SevenNet-l3i5 (machine-learned potential) predicts that Sr4N4ClF (space group C2) has an average volume per atom of 20.1 A^3/atom.
LAK gives monoclinic Ag2CO3 (ε_[001] = +2%, uniaxial) a m_e* of 0.69 mₑ.
DFT-LDA predicts that AgCd2AlSe4 (space group Pmm2) has an electronic DOS in a window of about ±0.4 eV centered on the Fermi energy of 0.060 states/eV per atom.
GGA-PBEsol predicts that monoclinic Sc5GaN6 (space group C2/m, #12) (+3% (001) biaxial strain, out-of-plane dimension fixed) has a computed smallest direct gap of 1.278 eV.